- Bi4MgS7 (Cm): r²SCAN+rVV10 volume 24.6 Å³/atom
- TaCoPtZn (F-43m): DFT-r2SCAN volume 14.5 Å³/atom
- Co2NiGe7 (I4/mmm, tetragonal): DFT-r2SCAN volume 14.7 Å³/atom
- KYHfS4 (Cmcm, orthorhombic): DFT-r2SCAN volume 26.5 Å³/atom
- ZnSc4Ga2SnS12 (P21, monoclinic): DFT-r2SCAN volume 23.6 Å³/atom
- MoIn26P27 (F-43m, cubic): r²SCAN+rVV10 volume 25.4 Å³/atom
- K12OS5 (P-62m, hexagonal): r²SCAN+rVV10 volume 27.5 Å³/atom
- CuC12As4N12F31 (P1, triclinic): HSE06+D3 volume 13.6 Å³/atom